{"formula": "ordered In0.25Al0.25Ga0.5As0.25P0.25Sb0.5", "sg": "#8", "xc": "HSE06", "remark": "doubtful: it includes the strain energy of another functional's geometry", "alloy formation enthalpy from the Cm parent compounds InGa3AsPSb2 and InAl3AsPSb2 [meV atom⁻¹]": -6.378}